formula, space group, system, method, largest persistent d-electron local moment in the paramagnet [μ_B], largest equal-time local magnetic moment of any d shell [μ_B]
cubic HfNbMn2, Fm-3m, "neutral manganese on the hafnium site, 32 atoms/cell", PBEsol+DMFT, 1.714, 2.654
tetragonal LaMnIn5, P4/mmm, "neutral indium vacancy (11-fold site), 28 atoms/cell", PBEsol+DMFT, 3.469, 3.613